When DyCrB4 (space group Pbam) is calculated with r²SCAN (remark: metallic, and in good metals electrons carry most of the heat), the Pugh ratio (K/G) is 0.97, the longitudinal wave velocity is 8.22 km s⁻¹, the transverse acoustic velocity is 5.42 km s⁻¹, the mean acoustic wave velocity is 5.94 km s⁻¹, the Θ_D is 826 K and the minimum lattice thermal conductivity is 2.3 W m-1 K-1.